Simulation summary

| Crystal | Space group | Case | Theory | Remark | Result |
|---|---|---|---|---|---|
| wet-chemical oxidation of the Si-H bond in a Si(SiH3)F2-H cluster representing silicon by aqueous HO2⁻ | - | multistep oxidation in 1 M etchant with 3 extra explicit solvent waters | B3LYP-D4/C-PCM | this method missed its lab check | free energy rise between the two structures that determine the ωB97M-V barrier (25 °C) 50.8 kJ/mol |
| the aqueous cleavage of the Si-Si bond of Si(SiH3)F2-SiH3 (a cluster model of silicon) by HCl | - | 3 further explicit waters, etchant at 1 mol/L, its parts already together, associative path | ωB97M-V/SMD//B3LYP-D4 | this method missed its lab check | ΔG‡(25 °C, largest rise from reactants or any earlier minimum) 112.8 kJ/mol; common logarithm of the transition-state theory (TST) rate per bond per second with 1 molar pre-associated etchant at 25 °C -7.0 |
| 3C-SiC | F-43m, No. 216 | oxygen on the carbon site, charge state +2 | r²SCAN | - | O–Si interatomic distance (4 closest Si neighbours) 2.01 Å; stretching force constant between oxygen and each of its 4 nearest silicon atoms -2.4 eV/Å² |
| polar orthorhombic (Pca21) ZrO2 with Gd on 6.25% of the cation sites, Ce on 3.12% of the cation sites and compensating vacancies on 1.56% of the O sites | - | stress-free, one quasi-random Zr29Gd2CeO63 cell, uniform polarization reversal with the polar and spacer layers swapping roles | r2SCAN+rVV10 | 4f levels left out | volume per cation at the transition state 34.61 Å3; calculated band gap (at the transition state) 2.32 eV |
| amorphous HfO2 on amorphous SiO2 | - | Hf atom (bonded to 1 H at 1.80 Å and 5 O at 2.05 to 2.31 Å; bonded to the added H; 1.0 Å into the amorphous HfO2 from the interface) at interstitial H (charge -1; 0.5 Å into the amorphous SiO2 from the interface) in a stack | r2SCAN ΔSCF on HSE06 geometries | atoms' shifts narrowly missed their lab check; one small model of the interface; includes a wider rearrangement of the stack; the frozen core made Hf's shifts 21% too large in test molecules | Hf 4f CLS vs. mean BE inside defect-free a-HfO2 -0.23 eV |
| clean Ru(0001) vs. amorphous HfO2 with 6.7 OH/nm² | - | initial uptake of tetrakis(dimethylamido)hafnium after the inhibitor C6H6 (100 Pa; a full layer wherever it stays), precursor partial pressure 10 Pa | transition-state theory on rev-vdW-DF2//r2SCAN+rVV10 (no better than guessing on published processes) | this method missed its lab check on sticking probabilities; first steps on ideal surfaces, not a film's selectivity; one patch of a glass that a learned potential made; this approach missed its lab check on selectivity; uptake on Ru(0001) is rough | log10 of the uptake rate ratio of Ru(0001) to HfO2 at 150 °C -22.1 |
| bare W(110) | - | tetrakis(dimethylamido)hafnium adsorbed on a full inhibitor layer of iodoethane (bound by EtI → C2H4* + I* + ½ H2; 2.7 per nm²), 1.48 nm² cell, gas at 10 Pa | transition-state theory on r2SCAN+rVV10 | not checked against measurements; with estimated vibrations | log10 of the equilibrium fractional coverage of the molecular (non-dissociated) precursor state at 250 °C, ignoring its reactions -8.2 |
| diamond-cubic Ge | - | complex formed by interstitial oxygen and interstitial fluorine, most favourable atomic arrangement for each defect charge | r²SCAN | one charge would lose its carrier to a band | transition level (-/+) above Ev -0.01 eV; pressure coefficient of ε(+1/-1) − EV -28 meV/GPa; pressure coefficient of EC − ε(+1/-1) 75 meV/GPa |
| gas-phase reaction TiCp(OtBu)3 → TiCp(OtBu)2 + OtBu | - | - | ωB97M(2)//PBE0-D3(BJ) | not checked against measurements | BDE at 298 K 365.2 kJ/mol |
| TiN(111) bearing a full monolayer of O on the next N sites, one third of them capped with H, vs. amorphous TiO2 at 4.1 OH/nm² | - | initial uptake of TiCl4 with no inhibitor, precursor partial pressure 10 Pa | transition-state theory on rev-vdW-DF2//r2SCAN+rVV10 (no better than guessing on published processes) | this method missed its lab check on sticking probabilities; first steps on ideal surfaces, not a film's selectivity; one patch of a glass that a learned potential made; this approach missed its lab check on selectivity; uptake on TiO2 may be too high | decimal log of the ratio of uptake rates on oxidized TiN and on TiO2 at 150 °C -1.3; decimal log of the ratio of uptake rates on oxidized TiN and on TiO2 at 250 °C -1.8; decimal log of the ratio of uptake rates on oxidized TiN and on TiO2 at 350 °C -2.1 |
| monoclinic (P21/c) ZrO2 with Al on 6.25% of the cation sites and compensating vacancies on 1.56% of the O sites | - | clamped to the polar phase's (001) plane at +1% biaxial strain, in its own lowest orientation, one quasi-random Zr30Al2O63 cell | DFT-LDA | not checked against measurements | pseudocubic lattice parameter, shortest axis 5.050 Å; middle pseudocubic lattice parameter 5.131 Å; longest pseudocubic lattice constant 5.242 Å |
| the reaction CCCCC* → CCCC* + C* on Mo(110) | - | - | harmonic transition-state theory on RPBE//rev-vdW-DF2 | - | log10 of the forward rate constant in s⁻¹ at 200 °C 4.6; log10 of the forward rate constant in s⁻¹ at 300 °C 6.1; log10 of the forward rate constant in s⁻¹ at 400 °C 7.2; log10 of the backward rate constant in site⁻¹ s⁻¹ at 300 °C and unit coverages 0.5 |